compound & space group & theory & E$_f$ [eV per atom] \\
\hline
Pd$_8$Si$_2$Te & C2/m & r²SCAN & -0.52 \\